At the DFT-r2SCAN level, a W-on-In substitution in bixbyite In2O3 (substitutional on Wyckoff letter d (multiplicity 24), surrounded by 6 oxygen atoms averaging 2.19 Å away) shows a QTAIM charge of the W atom with the defect in the +3 charge state of 3.12 e.
According to r2SCAN+rVV10, a free-standing (001) film of 6 cation layers cut from monoclinic (P21/c) HfO2 (with 1 NH3 taken up on each face per 26 Å² cell) (remark: not checked against measurements; sensitive to the arrangement of H; the k-mesh can miss a band edge) has an ionization energy (IE) on the side with the higher vacuum energy of 6.07 eV, an ionization energy of the surface with the lower vacuum level of 5.90 eV, a χ (face with higher E_vac) of 1.90 eV, an EA (lower-vacuum-level face) of 1.72 eV and a computed VBM–CBM gap (counting any surface states) of 4.18 eV.
At the optB88-vdW//r2SCAN+rVV10 level, the reaction SiH3(NSi2H6) → SiH2(NSi2H6)* + H* at a full inhibitor layer of (dimethylamino)trimethylsilane (bound by SiMe3(NMe2) → SiC5H14N* + ½ H2; 2.0 per nm²) on W(110) (clean surface) (A = 1.48 nm² per cell) (remark: not checked against measurements; the inhibitors move aside, over an unknown barrier) shows a transition-state energy referenced to the reactants at infinite separation of -2.38 eV, an Ea from the adsorbed state of 0.01 eV, a transition-state destabilization by the inhibitor (positive if raised), inhibited minus uninhibited surface at their respective best sites of 2.98 eV and a reaction energy from the separated reactants to the adsorbed products of -2.72 eV.
At the rev-vdW-DF2 level, SiHCH2CHCH2* dissociation to SiCH2CHCH2* + H* on Ni-terminated δ-Ni2Si(100) (cell axes ordered b < a < c) (remark: not checked against measurements) shows a reaction energy for separately adsorbed reactants and products of -0.08 eV.